DFT results

## 1T-HfSe2 (P-3m1)
r2SCAN+rVV10 results
cell parameter a: 3.757 Å
c-axis lattice parameter: 6.245 Å
observed: a = 3.748 Å (CdI2 type)